{"compound": "Nd3BeAlSe3S4", "space_group": "P6_3mc", "system": "(10-10) facet", "method": "r2SCAN", "E_surf [J/m²]": 0.5}
{"compound": "Pt11Ge6", "space_group": "P-4m2", "system": "(102) facet", "method": "r2SCAN", "E_surf [J/m²]": 1.2}
{"compound": "La4Ir9Si2", "space_group": "P-3m1", "system": "(10-13) facet", "method": "r2SCAN+rVV10", "E_surf [J/m²]": 2.0}
{"compound": "Ta2Co2GeSi", "space_group": "P2_1/m", "system": "(112) facet, no spin", "method": "r2SCAN", "E_surf [J/m²]": 2.5}
{"compound": "In2Cr3O12", "space_group": "P2_13", "system": "(111) facet, no spin", "method": "r2SCAN", "remark": "may be polar", "E_surf [J/m²]": 0.7}
{"compound": "Ca15Mg6Sb4As2S12", "space_group": "C2/m", "system": "(102) facet", "method": "r2SCAN+rVV10", "remark": "may be polar", "E_surf [J/m²]": 0.7}
{"compound": "Ag2Al2Te3Se", "space_group": "C2", "system": "(101) surface", "method": "r2SCAN+rVV10", "E_surf [J/m²]": 0.5}
{"compound": "KNa3Al4Te6", "space_group": "C2/m", "system": "(001) facet", "method": "r2SCAN", "E_surf [J/m²]": 0.4}